PtSn4-type IrSn4(110) (8.5 Å thick) was studied in PET-OMAD-S (machine-learned potential), where its surface energy per unit area equals 0.85 J/m2. Indium replacing germanium (In(Ge)) in Sn2GeSi (R3m, No. 160) (x_In = 25%) was studied in LDA, where its electronic DOS in a window of about ±0.4 eV centered on the Fermi energy equals 0.197 states/eV per atom. Al4P2AsSb(010) (Cm, No. 8) (4.1 Å thick) was studied in PET-OMat-S (machine-learned potential), where its surface energy per unit area equals 0.53 J/m2. In2GaTe3 (Immm, No. 71) was studied in LDA, where its lowest zone-center optical phonon frequency (negative if imaginary) equals 43.18 1/cm. Within r2SCAN, iodine replacing tellurium (I(Te)) (next to 6 Ge) in Ge2SbAuTe5 (P3m1, No. 156) (1 out of 20) (remark: doubtful: it includes the strain energy of another functional's geometry) is found to have a substitutional energy of -0.22 eV. Within r2SCAN, MgZn3O4 (Pm, No. 6) is found to have a ΔHf of -1.98 eV/atom. Within PBEsol, PbSiGe2(010) (Pmn21, No. 31) (8.5 Å thick) is found to have a surface energy per unit area of 0.63 J/m2. Within LAK, TiO2(10-11) (P6222, No. 180) (7.8 Å thick) is found to have an electron affinity of 4.31 eV. Measurements on TiO2 (rutile, P42/mnm) find an electron affinity of 3.9 eV (approximate).